r2SCAN gives LaY3Mg2 in P4/mmm, no. 123 a net magnetic moment μ of 0.08 Bohr magnetons per atom. r2SCAN gives Y8As3PS4 in R-3m a rigidity modulus of 59.6 GPa, an E-modulus of 146 GPa, a Poisson's ratio σ of 0.23, a density of 5.00 g/cm³, a K of 88.7 GPa and an A^U of 0.64. HSE06 gives V3O4F2 in P-1, no. 2 a calculated smallest direct gap of 1.31 eV. r2SCAN gives SrCa2MgPd in P4/mmm, no. 123 an ε_2 at 3 eV excluding the intraband (Drude) term of 3.4 and an ε_2 at 5 eV excluding the intraband (Drude) term of 3.2. r2SCAN gives Au4ZnIn2Sn3 in P3m1, no. 156 an average Bader charge of Au of -0.90 e, an average Bader charge of Zn of 0.46 e, an average Bader charge of In of 0.67 e and an average Bader charge of Sn of 0.60 e. r2SCAN shifted to the HSE06 gap gives HoBi(AsO4)2 in I-4m2, no. 119 an ordinary refractive index at 589 nm of 1.95 and a refractive index n_c at 589 nm of 2.02. r2SCAN+rVV10 predicts that Na2Pa2Te5 in Cmce, no. 64 has a VBM offset between the two spin channels of 0.49 eV and a width of the fully spin-polarized energy window above the CBM of 0.41 eV. r2SCAN gives LaMgPt4 in F-43m, no. 216 an average Bader charge of La of 1.58 e, an average Bader charge of Mg of 1.54 e and an average Bader charge of Pt of -0.78 e. r2SCAN gives Ta2AuC in P6_3/mmc, no. 194 an absorption cross section per unit volume of a small sphere in water from 400 to 700 nm of 13 μm²/μm³ and an absorption cross section per unit volume of a small sphere in water from 700 to 1350 nm of 5.7 μm²/μm³. r2SCAN+rVV10 gives BaPd2Bi2 in P21/m a real part of the dielectric function at 633 nm of -4.7 and an ε″(633 nm) of 9.0. HSE06 gives Na3Dy3HfS8 in R-3m (remark: 4f levels left out) a calculated smallest direct gap of 2.85 eV, a calculated band gap with SOC of 2.78 eV and a calculated minimum direct band gap with spin-orbit coupling of 2.78 eV. r2SCAN gives Ba6MgAg5 in Cmmm, no. 65 an average Bader charge of Ba of 1.09 e, an average Bader charge of Mg of -0.55 e and an average Bader charge of Ag of -1.20 e.